Calculated properties

Within ωB97M-V//ωB97X-D3(BJ), gaseous CH3Cl (name: chloromethane) is found to have a Cl 3p character of the excess-electron orbital in the fragmented anion of 97 % and a spatial extent (rms radius) of the excess-electron orbital in the fragmented anion of 1.3 Å.